{"formula": "ZnGeS₃", "case": "2D sheet", "xc": "PBE+D3(BJ)", "remark": "doubtful", "work function [eV]": 6.62}
{"formula": "ZnCu₅", "sg": "P3̄m1", "case": "(101̄0) face, t_film = 8.8 Å", "xc": "BLYP", "work function [eV]": 4.05}